Computed values

At the HSE level, RePt8 (No. 139) shows an electronic density of states near the Fermi level (within about 0.2 eV) of 0.799 states/eV per atom. At the MS-PBEl level, V3Se (Pm-3n) (on the lattice of Nb3Se) shows an electronic density of states near the Fermi level (within about 0.2 eV) of 0.858 states/eV per atom.